DFT results

- aqueous species Zn(CH3O3S)(H2O)5⁺, octahedral, singlet, ligand bound by 1 sulfuryl O; ligand, in any protonation state: methanesulfonate: B3LYP-D4/C-PCM with no outer waters highest harmonic wavenumber 3823 cm-1
- aqueous species Ce(HO2)(OH)(H2O)5⁺, distorted dodecahedral, doublet, ligand bound by 1 O and 1 OH, protonated at coordinated O; ligand, in any protonation state: peroxide: B3LYP-D4/C-PCM with no outer waters highest harmonic wavenumber 3857 cm-1
- MoO3(C2H4O2)²⁻ ion in water solution, distorted trigonal bipyramidal, singlet, ligand bound by 2 alcohol O; ligand, in any protonation state: ethylene glycol: B3LYP-D4/C-PCM with no outer waters highest harmonic wavenumber 3026 cm-1
- [Ba(C3H2O4)(H2O)6](aq), distorted dodecahedral, singlet, ligand bound by 2 carboxyl O; ligand, in any protonation state: malonate: B3LYP-D4/C-PCM with no outer waters highest harmonic wavenumber 3852 cm-1
- aqueous species CrCl2(H2O)4⁺, octahedral, quartet: B3LYP-D4/C-PCM with no outer waters highest harmonic wavenumber 3785 cm-1
- aqueous [VF3(H2O)3], octahedral, triplet: B3LYP-D4/C-PCM with no outer waters highest harmonic wavenumber 3827 cm-1
- Cd(OH)4²⁻ ion in water solution, tetrahedral, singlet: B3LYP-D4/C-PCM with no outer waters (remark: a structure keeps a stray imaginary mode) highest harmonic wavenumber 3804 cm-1
- aqueous species Ce(C2H3O2)2(H2O)6⁺, capped square antiprismatic, doublet, ligand bound by 3 carboxyl O; ligand, in any protonation state: acetate: B3LYP-D4/C-PCM with no outer waters highest harmonic wavenumber 3838 cm-1
- C6H16NO3⁺ dissolved in water, singlet, protonated at alcohol O ×3 and amine N; ligand, in any protonation state: triethanolamine: B3LYP-D4/C-PCM with no outer waters highest harmonic wavenumber 3801 cm-1
- aqueous [AsO2(H3SiO4)(OH)]⁻, tetrahedral, singlet, ligand bound by 1 O, protonated at O ×3; ligand, in any protonation state: silicate: B3LYP-D4/C-PCM with no outer waters highest harmonic wavenumber 3809 cm-1
- aqueous-phase [Co(N2H4)(H2O)5]2+, octahedral, quartet, ligand bound by 1 amine N; ligand, in any protonation state: hydrazine: B3LYP-D4/C-PCM with no outer waters highest harmonic wavenumber 3827 cm-1
- CdF3(OH)²⁻ ion in water solution, tetrahedral, singlet: B3LYP-D4/C-PCM with no outer waters highest harmonic wavenumber 3802 cm-1
- C2H2O2S²⁻ in aqueous solution, singlet; ligand, in any protonation state: thioglycolate: B3LYP-D4/C-PCM with no outer waters highest harmonic wavenumber 3086 cm-1
- aqueous-phase [VO(H2O)5]2+, octahedral, doublet: B3LYP-D4/C-PCM with no outer waters highest harmonic wavenumber 3833 cm-1
- [WO2F2(OH)(H2O)]- in aqueous media, distorted octahedral, singlet: B3LYP-D4/C-PCM with no outer waters highest harmonic wavenumber 3826 cm-1
- aqueous-phase [Pd(C3H4N2)(H2O)3]2+, square planar, singlet, ligand bound by 1 ring N, protonated at ring N; ligand, in any protonation state: imidazole: B3LYP-D4/C-PCM with no outer waters highest harmonic wavenumber 3777 cm-1
- [WO2(C2H4NO2)(C2H5NO2)(OH)](aq), distorted octahedral, singlet, ligand bound by 1 amine N and 2 carboxyl O, protonated at amine N; ligand, in any protonation state: glycinate: B3LYP-D4/C-PCM with no outer waters highest harmonic wavenumber 3776 cm-1
- [Al(C4H3O6)(H2O)3](aq), octahedral, singlet, ligand bound by 1 alcohol O and 2 carboxyl O, protonated at alcohol O; ligand, in any protonation state: L-tartrate: B3LYP-D4/C-PCM with no outer waters highest harmonic wavenumber 3814 cm-1
- [MnO3(OH)]- in aqueous media, tetrahedral, doublet: B3LYP-D4/C-PCM with no outer waters highest harmonic wavenumber 3754 cm-1
- aqueous species ScCl(OH)(H2O)4⁺, octahedral, singlet: B3LYP-D4/C-PCM with no outer waters highest harmonic wavenumber 3842 cm-1
- aqueous [ZrCl2(H2O)6]²⁺, dodecahedral, singlet: B3LYP-D4/C-PCM with no outer waters highest harmonic wavenumber 3810 cm-1
- [SnF2(OH)2(H2O)2](aq), octahedral, singlet: B3LYP-D4/C-PCM with no outer waters highest harmonic wavenumber 3793 cm-1
- aqueous-phase [Ru(C2H8N2)(H2O)4]2+, octahedral, singlet, ligand bound by 2 amine N; ligand, in any protonation state: ethylenediamine: B3LYP-D4/C-PCM with no outer waters highest harmonic wavenumber 3816 cm-1
- aqueous [AuBr(H2O)3]²⁺, square planar, singlet: B3LYP-D4/C-PCM with no outer waters highest harmonic wavenumber 3721 cm-1
- H2SO3 molecule in water, singlet, protonated at O ×2; ligand, in any protonation state: sulfite: B3LYP-D4/C-PCM with no outer waters highest harmonic wavenumber 3622 cm-1
- [MoO2(C2H2O3)(OH)(H2O)]- in aqueous media, distorted octahedral, singlet, ligand bound by 1 alcohol O and 1 carboxyl O; ligand, in any protonation state: glycolate: B3LYP-D4/C-PCM with no outer waters highest harmonic wavenumber 3836 cm-1
- aqueous C8H5O4⁻, singlet, protonated at carboxyl O; ligand, in any protonation state: phthalate: B3LYP-D4/C-PCM with no outer waters highest harmonic wavenumber 3701 cm-1
- [InF2(OH)(H2O)3](aq), octahedral, singlet: B3LYP-D4/C-PCM with no outer waters highest harmonic wavenumber 3819 cm-1
- aqueous species Hg(C2H3N3)(OH)(H2O)⁺, T-shaped, singlet, ligand bound by 1 ring N, protonated at ring N; ligand, in any protonation state: 1,2,4-triazole: B3LYP-D4/C-PCM with no outer waters highest harmonic wavenumber 3841 cm-1
- aqueous-phase [Fe(C2H4NO2)(H2O)4]2+, octahedral, sextet, ligand bound by 1 O on N and 1 carbonyl O, protonated at amide N; ligand, in any protonation state: acetohydroxamate: B3LYP-D4/C-PCM with no outer waters highest harmonic wavenumber 3816 cm-1
- aqueous [Ga(C2H3N3)(OH)(H2O)4]²⁺, octahedral, singlet, ligand bound by 1 ring N, protonated at ring N; ligand, in any protonation state: 1,2,3-triazole: B3LYP-D4/C-PCM with no outer waters highest harmonic wavenumber 3818 cm-1
- aqueous species Ga(C2H3O2)(OH)(H2O)4⁺, octahedral, singlet, ligand bound by 1 carboxyl O; ligand, in any protonation state: acetate: B3LYP-D4/C-PCM with no outer waters highest harmonic wavenumber 3820 cm-1